We ran RPBE on r2SCAN geometries on W migration by the vacancy mechanism in TiN in Fm-3m (on Ti's site, paired with a vacancy of Ti) (remark: not checked against measurements; activation energies built on it missed their lab check) and found that its migration barrier (in all three dimensions) is 4.09 eV and its top of the highest hop in which the guest moves (above the lowest guest-vacancy pair) is 4.09 eV.

When an O atom (bonded to 3 In; 2.94 Å from the defect) at an O vacancy (charge +2; the missing O was bonded to 3 In; nearest metals In at 2.2 Å, In at 2.2 Å, In at 2.7 Å, In at 3.4 Å and In at 3.6 Å) in amorphous oxide with a metal composition of In:Ga:Zn = 3:1:1 is calculated with r²SCAN (remark: not checked against measurements; a learned potential made the glass; includes a lasting rearrangement of the glass; without the cell's charged background, about 0.2 eV higher per unit of positive charge; with the core hole its sign may differ), the initial-state O 1s binding-energy shift (relative to its element's mean in the defect-free film) is -0.48 eV and the initial-state O 1s binding-energy shift (relative to the same atom without the defect) is 0.18 eV.

When the platinum (111) surface with adsorbed NO (supercell area of 1.29 nm²) is calculated with RPBE//rev-vdW-DF2 (remark: a forced packing, past saturation), the mean adsorption energy per adsorbate (negative if bound) (13.2 per nm²) is -0.48 eV and the mean adsorption energy per adsorbate (negative if bound) (14.8 per nm²) is -0.09 eV.

We ran PBEsol on HSE06 geometries on the F_i–H_i complex in monoclinic hafnium oxide in P21/c (charge -1, spin 1/2, about C1 symmetry, nucleus: Hf with 7 O at 2.05 to 2.22 Å, 3.39 Å from the atom with the most spin) (remark: hardly checked against measurements for such a metal; this charge is never the stable one; the orbital term is left out, and may be large; the isotropic part lacks core polarization) and found that its isotropic ¹⁷⁷Hf hyperfine coupling a is 15.5 MHz and its axial ¹⁷⁷Hf hyperfine coupling b (A∥ = a + 2b) is -0.97 MHz.

We ran rev-vdW-DF2//r2SCAN+rVV10 on the etch step *RuO3 + *O → RuO4(g) (the Ru is an adatom, and takes O from the terrace) on Ru(0001) with 1.0×10¹⁴ O/cm² on its terrace (1.01 nm² supercell) (remark: not checked against measurements; a higher saddle may lie on the way; a structure isn't fully relaxed; its electronic state is in doubt; the saddle may be that of another motion) and found that its reverse barrier (from an intermediate) is 0.09 eV.

When the Ni_Al defect in CuAl2 (copper dialuminide) in I4/mcm is calculated with PBEsol on r2SCAN geometries (remark: not checked against measurements), the solution energy (against bulk Ni and bulk Al) is 0.30 eV.

We ran r²SCAN on a-SiOₓ, x = 1.5, with a single Ga interstitial (charge state +3, ground-state site in each structural model, averaged over models) (remark: this method missed its lab check; the glass is a bond-switching model) and found that its distance from Ga to its nearest atom is 2.12 Å.

We ran r²SCAN on the Σ61 (954)[-111] symmetric tilt grain boundary in bcc Ta (remark: not checked against measurements; may depend on the cell's size) and found that its work of separation to the crystal's plain, relaxed faces is 4.99 J/m².

We ran r2SCAN+rVV10 on an antiparallel bilayer of HfS2 sliding from AbC AcB to AbC BaC stacking (under a vertical pressure of 4 GPa, sites lettered from the bottom, anions in capitals) (remark: not checked against measurements) and found that its lattice constant (fixed at the lone layer's) is 3.627 Å, its change in the electrostatic potential step (vacuum above minus below) is -56.8 mV, its switchable 2D polarization (half the magnitude of the change in the vertical dipole per area) is 0.251 pC/m, its sliding barrier is 33.40 meV per unit cell, its sliding barrier per area is 2.932 meV/Å² and its peak interlayer shear stress is 700 MPa.

We ran detailed balance with unit sticking on rev-vdW-DF2 on AlH3 on Al-terminated gamma-TiAl(110) (remark: this method missed its lab check on binding energies) and found that its log10 of the desorption rate constant in s⁻¹ (200 °C) is -4.6, its log10 of the desorption rate constant in s⁻¹ (300 °C) is -0.9 and its log10 of the desorption rate constant in s⁻¹ (400 °C) is 1.6.

We ran CCSD(T)//ωB97X-D3(BJ) on the gas-phase dissociative ionization e⁻ + EtNH2 → C2H5⁺ + NH2 + 2 e⁻ (parent molecule: ethylamine) and found that its thermochemical threshold energy at 0 K is 11.65 eV.

When the Vac_C–Vac_C complex in C (carbon) in Fd-3m (charge +1, spin 1/2, about Cs symmetry, nucleus: C with 3 C at 1.49 to 1.51 Å, 2.64 Å from the atom with the most spin) is calculated with r2SCAN on HSE06 geometries (remark: may be spin-contaminated; in a test radical the isotropic part was over 25% off the all-electron value), the isotropic ¹³C hyperfine coupling a is -128 MHz and the axial ¹³C hyperfine coupling b (A∥ = a + 2b) is -35.7 MHz.

We ran r2SCAN with semicore states on the 36 Ga atoms in amorphous indium-gallium oxide (1:1 In:Ga) (sample 2, generated by quenching, no defect introduced) (remark: such values missed their lab check; a learned potential made the glass) and found that its mean size of the quadrupole coupling C_Q of ⁷¹Ga (over all) is 18.9 MHz, its mean size of the quadrupole coupling C_Q of ⁷¹Ga (over the 16 bonded to 4 O) is 18.6 MHz and its mean size of the quadrupole coupling C_Q of ⁷¹Ga (over the 19 bonded to 5 O) is 19.8 MHz.

We ran scalar-relativistic ωB97M-V on an isolated pair of neutral Sn and Pt atoms (lowest electronic state found, relative to the separate atoms) (remark: not checked against measurements; lacks spin-orbit coupling, which matters here) and found that its interaction energy (1.1 Å apart) is 200.9 eV, its interaction energy (1.2 Å apart) is 129.8 eV, its interaction energy (1.3 Å apart) is 84.03 eV, its interaction energy (1.4 Å apart) is 53.33 eV, its interaction energy (1.5 Å apart) is 32.67 eV and its interaction energy (1.6 Å apart) is 19.07 eV.

When w-Al0.333Sc0.333Ga0.333N with a 180° domain wall on (11-20) (armchair inversion domain boundary, single random configuration of 240 sites) is calculated with r2SCAN+rVV10 (remark: not checked against measurements), the wall energy is 215 mJ/m² and the mean barrier for the wall to move one step, held flat is 199 mJ/m².

When HF on the (101) surface of α-cristobalite SiO2 carrying 4.9 Si–H groups per nm² (associative (non-dissociative) adsorption at 0.61 nm⁻²) is calculated with ωB97M-V//r2SCAN+rVV10 (remark: not checked against measurements), the adsorption energy (negative if bound) is -0.30 eV.

We ran HSE06 on the B_Ge–Vac_Si complex in zinc-blende Si0.5Ge0.5 (an ordered alloy, charge -1, spin 1, about C3v symmetry, nucleus: B with 3 Si at 2.04 Å, part of the defect, 4.22 Å from the atom with the most spin) (remark: the ground state is unsure; in a test radical the isotropic part was over 25% off the all-electron value) and found that its principal ¹¹B hyperfine value (smallest in size) is -0.14 MHz, its principal ¹¹B hyperfine value (middle in size) is -0.14 MHz, its principal ¹¹B hyperfine value (largest in size) is -0.99 MHz and its core-polarization part of the isotropic ¹¹B hyperfine coupling is -0.10 MHz.

When gaseous TaCl(OMe)⁻ (triplet, anion of: chloro(methoxo)tantalum) is calculated with ωB97X-D3(BJ) (remark: a ground state's spin is unsure), the zero-point energy is 1.144 eV, the lowest harmonic wavenumber is 41 cm-1 and the highest harmonic wavenumber is 3048 cm-1.

When [RuO4(OH)]⁻(aq) (distorted trigonal bipyramidal, singlet) is calculated with B3LYP-D4/C-PCM with no outer waters, the highest harmonic wavenumber is 3787 cm-1.

When β-phase Si3N4(0001) with 6.0 NH2 and 6.0 NH per square nanometre and N2O adsorbed on it (associative (non-dissociative) adsorption at 0.67 nm⁻²) is calculated with r2SCAN+rVV10, the shortest nonbonded distance from adsorbate O to surface H is 2.54 Å, the largest change in N-O bond length on adsorption is 0.002 Å and the largest change in N-N bond length on adsorption is -0.002 Å.

We ran r²SCAN on slip by 1/3[-12-10] on (10-10) in Ti (titanium) in P63/mmc (remark: not checked against measurements; this method probably overstates the magnetism) and found that its unstable stacking fault energy (relaxed only along the normal) is 294 mJ/m², its fraction of the slip at the energy's maximum (relaxed only along the normal) is 0.35 and its greatest restoring stress (relaxed only along the normal) is 4.22 GPa.

When Lu2Ni2Al in Immm (r2SCAN-relaxed structure, a < b < c) is calculated with r²SCAN, the mean Fermi velocity is 5.22 ×10⁵ m/s.

When interstitial N in HfZrO4 in Pc (polar orthorhombic phase, Hf and Zr in alternate (001) planes, charge +1, C1 symmetry, atom: the defect's N, with 2 O, 1 Zr and 1 Hf as neighbours) is calculated with r²SCAN, the single-atom (Einstein) wavenumber (stiffest axis, with all other atoms held) is 893 cm-1, the single-atom (Einstein) wavenumber (middle axis, with all other atoms held) is 622 cm-1 and the single-atom (Einstein) wavenumber (softest axis, with all other atoms held) is 518 cm-1.

When the gas-phase reaction Mo(C6H6)2 → Mo(C6H6) + C6H6 is calculated with a collision-limit estimate on r2SCAN-D4//PBE0-D3(BJ) (remark: not checked against measurements), the log10 of an upper bound on the high-pressure rate constant in s⁻¹ (200 °C) is -18.7, the log10 of an upper bound on the high-pressure rate constant in s⁻¹ (300 °C) is -12.1 and the log10 of an upper bound on the high-pressure rate constant in s⁻¹ (400 °C) is -7.5.